We ran r²SCAN+rVV10 on MgZrO₃ (R3c) and found that its formation energy is -3.44 eV/atom.